DFT results

When Si$_2$Cl$_6$/MoSi$_2$(10-11) (hexagonal phase, Si termination) is calculated with rev-vdW-DF2 (remark: this method missed its lab check), the adsorption energy E$_{ads}$ (negative = bound) is -0.55 eV and the formation energy relative to HCl(g), SiH$_4$(g) and H$_2$(g) is -5.30 eV.
When CF$_4$ adsorbed on the fluorinated m-HfO$_2$(-111) surface with a surface F density of 18.3 nm⁻² (coverage 0.76 per nm², intact) is calculated with r²SCAN+rVV10 (remark: not checked against measurements; the surface is metastable, as it has a lower form), the adsorption energy (negative if bound) is -0.31 eV.
We ran ωB97M-V//r²SCAN+rVV10 on AsH$_3$ adsorbed on H-terminated Si(111), with one H on each top Si atom (coverage 0.87 per nm², intact) (remark: not checked against measurements) and found that its adsorption energy (negative if bound) is -0.17 eV.
When EtOH adsorbed on α-quartz SiO2(0001) with 9.7 geminal silanols per nm² (coverage 0.70 per nm², intact) is calculated with HSE06-D3//r²SCAN+rVV10 (remark: the same calculation in r2SCAN+rVV10 missed its lab check), the adsorption energy (negative if bound) is -0.68 eV.
We ran r²SCAN+rVV10//rev-vdW-DF2 on EtCpH/Ir(211) (EtCpH: 1-ethylcyclopentadiene) (remark: the same calculation in rev-vdW-DF2 missed its lab check) and found that its adsorption energy E$_{ads}$ (negative = bound) is -3.96 eV and its E$_{form}$ using CH$_4$ gas and H$_2$ gas as references is 4.06 eV.
We ran optB88-vdW//rev-vdW-DF2 on Al(CH3CH(CH2)CH3)3 adsorbed on Al-terminated γ-TiAl(110) (remark: the same calculation in rev-vdW-DF2 missed its lab check; some starts fell apart, so it may be short-lived) and found that its adsorption energy E$_{ads}$ (negative = bound) is -1.18 eV and its formation energy with Al(s), CH$_4$(g) and H$_2$(g) as reference states is 6.40 eV.
When CH2 adsorbed on bare monoclinic ZrO2(-111) (coverage 0.75 per nm², intact) is calculated with HSE06-D3//r²SCAN+rVV10 (remark: not checked against measurements), the adsorption energy (negative if bound) is -3.23 eV.
We ran RPBE-D3//r²SCAN+rVV10 on CHF$_3$ on am-Al$_2$O$_3$ with a surface OH concentration of 7.2×10¹⁴ cm⁻² (coverage 0.90 per nm², intact) (remark: not checked against measurements; one small patch, and a learned potential made the glass; the surface is metastable, as it has a lower form) and found that its adsorption energy (negative if bound) is -0.33 eV.